tetragonal ordered In0.5Ga0.5S (I4/mcm) by r2SCAN+rVV10 → volume 22.7 Å³ per atom
Rb3Na5Ti4O12 (Cm) by HSE06 hybrid DFT → theoretical band gap 5.35 eV
NaSr3Bi4I2 (I4/mmm) by rev-vdW-DF2 → net magnetic moment 0.00 μB per atom
hexagonal MgZrS2 (P6_3/mmc) by HSE06 with spin-orbit coupling → excess of the least direct gap over the band gap by HSE06 with spin-orbit coupling 0.74 eV, narrowing of HSE06's band gap by spin-orbit coupling 0.03 eV
hexagonal KTaTe2 (P6_3/mmc) by r2SCAN meta-GGA → formation energy -0.65 eV per atom
monoclinic RbB3O5 (C2) by r2SCAN meta-GGA → energy above competing phases 37 meV/atom
K2MgNi2O6 (C2/m), temperature: 300 by Boltzmann equation in PET-MAD, on a structure that the potential relaxed and DFT didn't → share of the lattice thermal conductivity that is tunnelling between modes at 300 K by the Boltzmann equation in a learned potential 3 %, share of the heat-carrying phonons' scattering that is by four-phonon collisions at 300 K by the Boltzmann equation in a learned potential 8 %, free path beyond which half of the heat is carried at 300 K by the Boltzmann equation in a learned potential 13.9 nm
orthorhombic Pb3Ti2O7 (Cmc2_1) by r2SCAN+rVV10 → formation energy -2.34 eV per atom
trigonal Ir6GeP2 (P-3m1) by r2SCAN meta-GGA → formation energy -0.34 eV per atom
alpha-PbSnF4 by r2SCAN+rVV10 → density 7.12 g/cm³, energy above competing phases -6 meV/atom, cohesive energy 4.21 eV/atom [measured: density = 6.57 g/cm³ (tetragonal, X-ray density)]
tetragonal YScIr2 (P4/mmm) by r2SCAN meta-GGA → net magnetic moment 0.00 μB per atom
monoclinic Ba2Cd(BO3)2 (C2/m) by r2SCAN meta-GGA → net magnetic moment 0.00 μB per atom